Computed values

With r²SCAN, we obtain for O_Sb at the Sb core of the 90° Shockley partial dislocation in GaSb (F4̄3m, #216) (Burgers vector 1/6⟨112⟩, line along ⟨110⟩, glide plane (111), core structure: glide set, with the double-period reconstruction, one defect per 17.3 Å of line) (remark: this method missed its lab check in Si; includes the potential of a charged line, which depends on the cell) a binding energy to the dislocation (positive if they attract, charge -1) of 1.87 eV.
Calculations on interstitial vanadium atom at a 30° Shockley partial dislocation in Si (Fd3̄m, #227) (Burgers vector 1/6⟨112⟩, line along ⟨110⟩, glide plane (111), core structure: glide set, with its core atoms paired along the line, one defect per 15.4 Å of line) with HSE06 on r2SCAN geometries (remark: the same calculation in r2SCAN missed its lab check) yield a binding energy to the dislocation (positive if they attract, charge +1) of 0.25 eV, a binding energy to the dislocation (positive if they attract, charge +2) of 0.15 eV and a binding energy to the dislocation (positive if they attract, charge 0) of 0.25 eV.
With HSE06 on r2SCAN geometries, we obtain for Co dopant on the C lattice site at the Shockley partial with 90° between its line and Burgers vector in C (Fd3̄m, #227) (Burgers vector 1/6⟨112⟩, line along ⟨110⟩, glide plane (111), core structure: glide set, with the double-period reconstruction, one defect per 10.1 Å of line) (remark: the same calculation in r2SCAN missed its lab check in Si) a binding energy to the dislocation (positive if they attract, charge 0) of 3.02 eV, a binding energy to the dislocation (positive if they attract, charge +1) of 1.98 eV, a binding energy to the dislocation (positive if they attract, charge -1) of 3.48 eV and a binding energy to the dislocation (positive if they attract, charge -2) of 5.02 eV.
With HSE06 on r2SCAN geometries, we obtain for interstitial Na at the perfect screw dislocation in SiC (F4̄3m, #216) (Burgers vector 1/2⟨110⟩, line along ⟨110⟩, core structure: glide set, reconstructed with a double period, one defect per 12.3 Å of line) (remark: the same calculation in r2SCAN missed its lab check in Si) a binding energy to the dislocation (positive if they attract, charge +1) of 3.22 eV.
With RPBE on PBEsol geometries, we obtain for the S interstitial at a ⟨100⟩ edge dislocation in W (Im3̄m, #229) (Burgers vector ⟨100⟩, line along ⟨011⟩, glide plane (011), one defect per 8.9 Å of line) (remark: the same calculation in r2SCAN missed its lab check) a binding energy to the dislocation (positive if they attract) of 7.48 eV.
Calculations on N_Se at the Se core of the 30° Shockley partial dislocation in ZnSe (F4̄3m, #216) (Burgers vector 1/6⟨112⟩, line along ⟨110⟩, glide plane (111), lowest core structure found, one defect per 16.0 Å of line) with HSE06 on r2SCAN geometries (remark: the same calculation in r2SCAN missed its lab check in Si; only the best place tried, as it's hardly bound or is repelled; includes the potential of a charged line, which depends on the cell) yield a binding energy to the dislocation (positive if they attract, Fermi level at mid-gap, charge +1 at the core and -1 in the bulk) of 0.21 eV.
Calculations on Mg on Al's site at the As core of the 30° Shockley partial in AlAs (F-43m) (Burgers vector 1/6⟨112⟩, line along ⟨110⟩, glide plane (111), core structure: glide set, with its core atoms paired along the line, one defect per 16.1 Å of line) with dielectric-dependent r2SCAN hybrid on r2SCAN geometries (remark: the same calculation in r2SCAN missed its lab check in Si; includes the potential of a charged line, which depends on the cell) yield a binding energy to the dislocation (positive if they attract, charge -1) of 0.58 eV.
Calculations on H replacing N at a screw-type threading dislocation with a c-type Burgers vector in AlN (P6₃mc, #186) (Burgers vector [0001], line along [0001], lowest core structure found, one defect per 10.0 Å of line) with r²SCAN (remark: this method missed its lab check in Si) yield a binding energy to the dislocation (positive if they attract, Fermi level at mid-gap, charge 0 at the core and +2 in the bulk) of 4.92 eV, a binding energy to the dislocation (positive if they attract, charge +2) of 3.65 eV, a binding energy to the dislocation (positive if they attract, charge +1) of 4.66 eV, a binding energy to the dislocation (positive if they attract, charge 0) of 5.21 eV and a binding energy to the dislocation (positive if they attract, charge -1) of 6.11 eV.
With dielectric-dependent r2SCAN hybrid on r2SCAN geometries, we obtain for Ti on Ga's site at the As core of the 30° Shockley partial in GaAs (F-43m) (Burgers vector 1/6⟨112⟩, line along ⟨110⟩, glide plane (111), core structure: glide set, with its core atoms paired along the line, one defect per 16.0 Å of line) (remark: the same calculation in r2SCAN missed its lab check in Si; includes the potential of a charged line, which depends on the cell) a binding energy to the dislocation (positive if they attract, Fermi level at mid-gap, charge -2 at the core and 0 in the bulk) of 0.55 eV.
With dielectric-dependent r2SCAN hybrid on r2SCAN geometries, we obtain for H_i at the 30° Te-core Shockley partial in CdTe (F4̄3m, #216) (Burgers vector 1/6⟨112⟩, line along ⟨110⟩, glide plane (111), lowest core structure found, one defect per 18.5 Å of line) (remark: the same calculation in r2SCAN missed its lab check in Si; includes the potential of a charged line, which depends on the cell) a binding energy to the dislocation (positive if they attract, charge +1) of 1.25 eV.
Calculations on S_Zn at the Zn core of the 30° Shockley partial dislocation in ZnS (F4̄3m, #216) (Burgers vector 1/6⟨112⟩, line along ⟨110⟩, glide plane (111), core structure: glide set, unreconstructed, one defect per 15.2 Å of line) with HSE06 on r2SCAN geometries (remark: the same calculation in r2SCAN missed its lab check in Si) yield a binding energy to the dislocation (positive if they attract, charge 0) of 1.66 eV.
Calculations on substitutional Au on the Al site at the Sb-core 90° Shockley partial in AlSb (F4̄3m, #216) (Burgers vector 1/6⟨112⟩, line along ⟨110⟩, glide plane (111), core structure: glide set, with the double-period reconstruction, one defect per 17.5 Å of line) with HSE06 on r2SCAN geometries (remark: the same calculation in r2SCAN missed its lab check in Si; includes the potential of a charged line, which depends on the cell) yield a binding energy to the dislocation (positive if they attract, Fermi level 0.31 eV above the valence band) of 1.04 eV and a binding energy to the dislocation (positive if they attract, Fermi level 1.01 eV above the valence band) of 1.21 eV.